Computed values

When adsorbed CH2CCCHCHC on Ir(211) is calculated with RPBE//rev-vdW-DF2 (remark: the same calculation in rev-vdW-DF2 missed its lab check), the formation energy (reference species: CH4(g), H2(g)) is 7.42 eV.

When CH3⁻ formation from gaseous C2H5I by electron-induced ion-pair dissociation, leaving CH2I⁺ (parent molecule: iodoethane) is calculated with ωB97M-V//ωB97X-D3(BJ) (remark: not checked against measurements), the thermochemical threshold E_th(0 K) is 12.13 eV.

We ran r2SCAN ΔSCF on a Ga atom (neighbours O at 1.84, 1.84, 1.90 and 1.93 Å; nearest metal In at 3.03 Å) in a-InGaO (In:Ga = 3:1) (quenched, defect-free, sample ID 3) (remark: not checked against measurements; a learned potential made the glass) and found that its E_B(Ga 2p) − ⟨E_B(Ga 2p, defect-free film)⟩ is 0.30 eV.

When a 3-atom Al cluster on bare GaN(10-10) (lowest form found, unreacted with the surface) is calculated with DFT (PBEsol) (remark: the same calculation in r2SCAN+rVV10 missed its lab check), the E_b/n relative to isolated adatoms (positive = attractive) is 0.52 eV, the E_detach (one atom to an isolated adatom) is 0.75 eV, the energy per metal atom referenced to the bulk phase of the metal is 0.33 eV and the E_b/n relative to isolated gas-phase atoms (positive = bound) is 3.48 eV.